Simulation summary

When tetragonal tungsten triselenide (WSe$_{3}$) (#130) ((001) plane strained biaxially by -3%, remaining dimensions unchanged) is calculated with HSE06 hybrid DFT (remark: doubtful: the step to a band edge, which was taken from another method's bands, may not hold here), the calculated band gap is 0.5 eV.
We ran GGA-PBEsol on orthorhombic Ba$_{2}$TiPbO$_{6}$ (#38) (biaxial ε$_{∥}$ = +3.6%, (100) plane) and found that its longest distance from Ti to its first shell of neighbours is 1.903 Å and its strain normal to the (100) plane is -2.461 %.